DFT results

When Br6CaCs2V (R-3m, rhombohedral) is calculated with r²SCAN+U+rVV10, the formation enthalpy is -1.92 eV/atom. We ran r2SCAN on FeRu3Si2 (P4/mmm) and found that its net magnetization is 0.00 μ_B/atom. When Ag3Pt2 (R-3m, rhombohedral) is calculated with r2SCAN (remark: metallic, and in good metals electrons carry most of the heat), the Pugh's ratio B/G is 3.11, the longitudinal acoustic velocity is 4.01 km s⁻¹, the shear wave velocity is 1.90 km s⁻¹, the average acoustic velocity is 2.14 km s⁻¹, the Debye temperature is 252 K and the minimum lattice thermal conductivity is 0.68 W/mK. When AuSn4As3 (R3m) is calculated with r²SCAN+rVV10, the Im ε_inter at ħω = 0.5 eV is 11, the Im ε_inter at ħω = 0.75 eV is 9.4, the Im ε_inter at ħω = 1 eV is 20, the Im ε_inter at ħω = 1.25 eV is 18, the Im ε_inter at ħω = 1.5 eV is 11 and the Im ε_inter at ħω = 2 eV is 12. When Ni2RuTi3 (P4/mmm, tetragonal) is calculated with r2SCAN, the net magnetization is 0.00 μ_B/atom. When SnBiSb (P3m1) is calculated with r²SCAN+rVV10, the DOS at the Fermi level is 0.53 per eV per atom. We ran r²SCAN shifted to the HSE06 gap on Ba2V2Te2O11 (P21/m) and found that its direct absorption onset at α = 1 μm⁻¹ is 4.79 eV, its computed offset of the absorption onset above the band gap is 0.20 eV, its direct absorption onset at α = 10 μm⁻¹ is 4.83 eV, its direct absorption coefficient at 589 nm is 0.00 per μm and its ideal solar cell efficiency η (thickness L = 0.5 μm, direct absorption) is 0.0 %. When ordered SrSn0.5Ge0.5Te2 (P2/m, monoclinic) is calculated with r²SCAN + spin-orbit coupling, the bandgap (r2SCAN, SOC included) is 1.31 eV. When BaI8K2U (P2/m, monoclinic) is calculated with r²SCAN+U, the nearest-neighbour U–I distance is 3.03 Å, the nearest-neighbour Ba–I distance is 3.32 Å and the nearest-neighbour K–I distance is 3.40 Å. When CrTaV (Imma, orthorhombic) is calculated with r2SCAN, the free-carrier plasma energy without interband screening is 4.11 eV, the lowest unscreened intraband plasma energy over electric-field directions is 3.89 eV, the first (lowest) plasmon energy is 11.12 eV, the solar absorptance of an opaque sample is 39 %, the fraction of daylight transmitted by a 10-nm-thick film is 10 % and the bandwidth of hyperbolic dispersion is 0.00 eV. We ran r2SCAN on K4Nb2Si8O23 (P-1) and found that its second-order elastic constant C44 is 34.0 GPa, its second-order elastic constant C55 is 31.7 GPa, its second-order elastic constant C66 is 38.8 GPa, its second-order elastic constant C14 is 3.0 GPa, its second-order elastic constant C15 is 0.0 GPa and its second-order elastic constant C16 is -8.6 GPa. We ran r²SCAN+U on Tutton's salt K2Fe(SO4)2·6H2O and found that its nearest-neighbour H–O distance is 0.98 Å, its nearest-neighbour S–O distance is 1.48 Å, its nearest-neighbour Fe–O distance is 2.05 Å and its nearest-neighbour K–O distance is 2.73 Å. When InO6Rh3 (Cmmm, orthorhombic) is calculated with r2SCAN, the net magnetization is 0.00 μ_B/atom. We ran r2SCAN on Au4Mn (I4/mmm, tetragonal) and found that its nearest-neighbour Mn–Au distance is 2.76 Å and its Au–Au nearest-neighbor distance is 2.89 Å. We ran r²SCAN+rVV10 on AsBa2Bi2In2 (C2/m, monoclinic) and found that its worst-axis ρ0λ is 349 ×10⁻¹⁶ Ω m². When the 121Sb Mössbauer spectrum of Ba2SbTe5 (I4mm) is calculated with r²SCAN+rVV10, the Sb isomer shift δ (vs. InSb) is -3.42 mm/s, the Sb Mössbauer quadrupole coupling constant e²qQ is -6.71 mm/s, the Vzz at the Sb nucleus is 15.3 ×10²¹ V/m² and the Sb-site field-gradient asymmetry parameter is 0.00.